Computed values

* SiO2 glass with six Si atoms per OH group (represented by Si36O75H6), one NH3 molecule, in the ring of 10 Si and 10 O forming one cell's limiting constriction, whose centre lies 2.37 Å from the nearest atom of the undistorted network, shortest contact 1.88 Å for H···O: r²SCAN+rVV10 (remark: the glass is a bond-switching model; a lower path may be missing) hop length 3.8 angstrom, Δr_max of the glass atoms (initial to final state of the jump) 0.2 angstrom, diffusion barrier of that individual hop from its less stable site, with coarser settings 0.39 eV, hopping barrier for that one jump from its deeper minimum, using coarser settings 0.67 eV
* the reaction Co(acac)3(g) + 2 SiH3Cl(g) → CoSi2(s) + 2 CH3CCH(g) + 3 CH2CO(g) + 3 CO(g) + 11/2 H2(g) + 2 HCl(g), acac: acetylacetonate: RPBE//rev-vdW-DF2 (remark: this method missed its lab check, putting depositions too far uphill) ΔE_rxn (electronic) 10.91 eV, Gibbs reaction energy at 200 °C, all gases at 1 bar each 0.46 eV, Gibbs reaction energy at 300 °C, all gases at 1 bar each -1.39 eV, Gibbs reaction energy at 400 °C, all gases at 1 bar each -3.25 eV
* gas-phase reaction of IrH(CO)3 with H2 giving the oxidative-addition product IrH3(CO)3: transition-state theory with Eckart tunneling on PW6B95-D3(BJ)//ωB97X-D3(BJ) (remark: the same calculation in ωB97M-V missed its lab check on rates; may be far slower at low pressure) log10 of the high-pressure-limit rate constant (cm³ molecule⁻¹ s⁻¹) at 100 °C -11.4, log10 of the high-pressure-limit rate constant (cm³ molecule⁻¹ s⁻¹) at 200 °C -11.2, log10 of the high-pressure-limit rate constant (cm³ molecule⁻¹ s⁻¹) at 300 °C -11.0, log10 of the high-pressure-limit rate constant (cm³ molecule⁻¹ s⁻¹) at 400 °C -10.8
* aqueous-phase Ge-O bond scission by HF in the SiGe oxide model cluster Ge(OH)3-OSi(OH)3, 3 added explicit waters, c(etchant) = 1 mol/L, along the associative path: LC-ωPBE-D3(BJ)/SMD//B3LYP-D4 (remark: this method missed its lab check) G(product complex) − G(separated reactants) at 25 °C 20.3 kJ mol⁻¹
* H loss from CH3N* to give CH2N* and H* on the N-terminated (10-11) facet of epsilon-TaN: rev-vdW-DF2 length of the breaking C-H bond in the transition state 2.45 angstrom, absolute value of the transition-state imaginary frequency, frozen slab 235 cm^-1, Bader charge on the adsorbate in the transition state (net) -1.31 e, ZPE correction to the forward barrier -0.16 eV
* gas-phase dissociative ionization e⁻ + CuCl(thf) → CuCl⁺ + THF + 2 e⁻, thf: tetrahydrofuran: ωB97M-V//ωB97X-D3(BJ) (remark: not checked against measurements) E_th (thermochemical, 0 K) 11.44 eV
* isolated neutral Rb–Mo diatomic system, lowest-energy state found, separate α and β spatial orbitals: scalar-relativistic MP2 (remark: unlike r2SCAN's) 2M_S at R = 1.2 Å 1
* GeCl3(NH3)⁺ + Cl + 2e⁻ channel in electron ionization of gaseous GeCl4(NH3): r²SCAN-D4//ωB97X-D3(BJ) (remark: not checked against measurements) E_th (thermochemical, 0 K) 9.88 eV